Computed values

[DFT-PBEsol] Y5Mo2Se12 in C2/m: density of states within about 0.4 eV of the Fermi level = 0.368 states/eV per atom
[rev-vdW-DF2] Zr₃HfSe₂Te₆ in P2/m, monoclinic: density of states within about 0.4 eV of the Fermi level = 0.304 states/eV per atom
[SOGGA] Co₂MnGa in Pm3̄m, cubic (remark: doubtful: the result may owe much to the strain of another method's geometry): density of states within about 0.4 eV of the Fermi level = 0.833 states/eV per atom
[DFT-r2SCAN] Hf₃ZrSb₂As₂ in P6̄m2, hexagonal: density of states within about 0.4 eV of the Fermi level = 0.272 states/eV per atom, energy relative to the P3m1 order = 0.009 meV/atom